Computed values

Within r2SCAN+U, CaCo3As8O16 in P-4n2 is found to have a magnetic moment of 0.00 μB/atom.

Within r2SCAN, HfTaB4 in Immm is found to have a volume per atom of 9.5 Å3/atom.

Within r2SCAN, KTi3N4 in P3m1 (remark: with most of the surface rearranged) is found to have an equilibrium crystal shape (ECS) elongation of 1, a particle flatness (Wulff model) of 2.11, a Wulff area fraction of the main facet family of 52 %, a surface energy weighted by Wulff facet area fractions of 0.76 J/m^2, a ΔE_f (5 nm particle) of -1.431 eV atom⁻¹ and a Wulff shape sphericity Ψ of 0.77.

Within r2SCAN, ScTi7N8 in Fm-3m is found to have a modulus of elasticity in shear of 197 GPa and a modulus of elasticity of 481 GPa.

Within r2SCAN, NaGaS2 in P3m1 is found to have a density ρ of 2.99 g/cm³ and a cohesive energy of the solid of 3.36 eV atom⁻¹.

Within r2SCAN, Hf4Zr2N5 in C2/m is found to have a bulk modulus B_0 of 241 GPa.

Na5WSbSe8 in Fdd2 was studied in HSE06, where its calculated E_g (direct) equals 2.26 eV.

AgCdInSe3 in Cm was studied in r2SCAN+rVV10, where its density ρ equals 5.67 g/cm³, its energy above the convex hull of competing phases equals 14 meV/atom and its cohesive energy of the solid equals 3.10 eV atom⁻¹.